formula  symmetry  case  method  average DOS within approximately ±0.2 eV of the Fermi level [states/eV per atom]  average band velocity magnitude at E_F [10⁵ m/s]
Ta₂GeTe  Imm2  under biaxial strain of +3% in the (010) plane  TPSS  0.244  3.973